DFT results

compound, space group, functional, result
C16H11N3, "P-1, No. 2", r²SCAN+rVV10, hole effective mass mh* at 19° from [100] 2.3 m₀; hole effective mass mh* at 19° to the [1−10] axis 5.2 m₀; hole effective mass at 11 degrees from the direction perpendicular to the ab plane 21 m₀
Mn3GeCl8, "R-3m, No. 166", r²SCAN+U+rVV10, mh* (ab plane) 2.9 m₀; hole mass parallel to the c-axis 13 m₀
NbBiSrBaO6, "P222, No. 16", r2SCAN, effective mass of holes in the a direction 0.66 m₀; effective mass of holes in the b direction 0.67 m₀; hole mass parallel to the c-axis 0.77 m₀
Cs3La(AsO4)2, P-3m1, r2SCAN, mh* (ab plane) 12 m₀; hole mass parallel to the c-axis 40 m₀
MgAgLiF4, "Imma, No. 74", r2SCAN, effective mass of holes in the a direction 8.8 m₀; hole mass parallel to the c-axis 19 m₀; effective mass of holes in the b direction 42 m₀
Tl3Na2CsCl6, "C2/m, No. 12", r²SCAN+rVV10, hole mass parallel to the c-axis 1.5 m₀; effective mass of holes in the b direction 1.7 m₀; mh* normal to the bc plane 22 m₀
USrNa2Te4, "I-4m2, No. 119", r²SCAN+rVV10, mh* (ab plane) 3.1 m₀; hole mass parallel to the c-axis 15 m₀
Ti2Si2O7, C2/m, r²SCAN+U, m* of holes at 3° from the c-axis 9.3 m₀; effective mass of holes in the b direction 31 m₀
potassium manganate (K2MnO4), "Pnma, No. 62", r²SCAN+U, effective mass of holes in the b direction 2.8 m₀; hole mass parallel to the c-axis 6.7 m₀; effective mass of holes in the a direction 13 m₀
NiCuP2O7, "P-1, No. 2", r²SCAN+U, hole effective mass mh* at 10° from [100] 18 m₀; hole mass mh at 18° off the b-axis 23 m₀; hole effective mass at 15 degrees from the direction perpendicular to the ab plane 44 m₀
RhOF, "P2_1, No. 4", r2SCAN, hole effective mass at 5 degrees from the direction perpendicular to the ab plane 1.4 m₀; effective mass of holes in the b direction 3.8 m₀; hole effective mass mh* at 5° from [100] 6.2 m₀
Li2Sc2NiPdPb2, P-4m2, r2SCAN, mh* (ab plane) 0.36 m₀; hole mass parallel to the c-axis 0.37 m₀
C9H14ClNO4, "P-1, No. 2", r²SCAN+rVV10, effective mass of holes in the a direction 5.4 m₀; effective mass of holes normal to the (010) plane 8.0 m₀
MnCdTl2Cl6, "R-3, No. 148", r²SCAN+U+rVV10, mh* (ab plane) 0.86 m₀; hole mass parallel to the c-axis 0.82 m₀
lorándite TlAsS2, -, r²SCAN+rVV10, hole effective mass mh* at 13° from [100] 0.73 m₀; hole effective mass at 13 degrees from the direction perpendicular to the ab plane 3.3 m₀; effective mass of holes in the b direction 3.5 m₀
C15H18ClNO, P21, r²SCAN+rVV10, effective mass of holes in the b direction 9.1 m₀; hole effective mass mh* at 7° from [100] 9.5 m₀; hole effective mass at 7 degrees from the direction perpendicular to the ab plane 36 m₀
PaAgRbTe3, "P2_1/m, No. 11", r²SCAN+rVV10, [101] hole mass 36 m₀
KLiCuBr3, C2/m, r²SCAN+rVV10, effective mass of holes in the b direction 9.6 m₀; m* of holes at 2° from the c-axis 9.8 m₀; effective hole mass along a direction tilted 2° from the normal to the b–c plane 31 m₀
NiFr2Cl5, "P4/mmm, No. 123", r²SCAN+U+rVV10, mh* (ab plane) 3.1 m₀; hole mass parallel to the c-axis 3.3 m₀
SnMg2SiN4, "I-42m, No. 121", r2SCAN, mh* (ab plane) 1.0 m₀
C14H10FN3O, P-1, r²SCAN+rVV10, m* of holes at 6° from the c-axis 2.6 m₀; effective hole mass along a direction tilted 9° from the normal to the b–c plane 9.1 m₀; hole effective mass at 8° from the normal to the ac plane 26 m₀
CdCaRb2Br6, "P2_1/c, No. 14", r²SCAN+rVV10, hole effective mass at 9 degrees from the direction perpendicular to the ab plane 4.6 m₀; effective mass of holes in the b direction 5.8 m₀; hole effective mass mh* at 9° from [100] 6.0 m₀
Mn3ZnO7, "R-3, No. 148", r²SCAN+U, mh* (ab plane) 11 m₀; hole mass parallel to the c-axis 6.4 m₀
C9H7N3O, C2/c, r²SCAN+rVV10, m* of holes at 3° from the c-axis 12 m₀
silver neptunyl(V) selenite (AgNpO2(SeO3)), "P2_1/c, No. 14", r2SCAN, effective mass of holes in the b direction 24 m₀; effective mass of holes in the a direction 41 m₀
neodymium phosphate (NdPO4), "P6_222, No. 180", r2SCAN, mh* (ab plane) 5.2 m₀; hole mass parallel to the c-axis 2.8 m₀
CeBr2Cl6, "C2/c, No. 15", r²SCAN+rVV10, hole mass parallel to the c-axis 1.5 m₀; mh* normal to the bc plane 40 m₀; effective mass of holes in the b direction 48 m₀
HfTlKF6, "P-31c, No. 163", r2SCAN, mh* (ab plane) 1.9 m₀; hole mass parallel to the c-axis 1.5 m₀
ZnNaKO2, "C2/c, No. 15", r2SCAN, m* of holes at 19° from the c-axis 2.8 m₀; effective mass of holes in the b direction 3.9 m₀; effective hole mass along a direction tilted 19° from the normal to the b–c plane 6.1 m₀
BaRh2Si9, C2/c, r2SCAN, effective mass of holes in the b direction 0.17 m₀; hole effective mass at 17 degrees from the direction perpendicular to the ab plane 0.98 m₀; hole effective mass mh* at 17° from [100] 1.4 m₀
Nb2Rb5S4Br9, "Immm, No. 71", r²SCAN+rVV10, effective mass of holes in the a direction 0.99 m₀
Cu2ZrSeS2, C2/m, r2SCAN, effective mass of holes in the b direction 0.30 m₀; m* of holes at 17° from the c-axis 1.2 m₀; effective hole mass along a direction tilted 17° from the normal to the b–c plane 1.7 m₀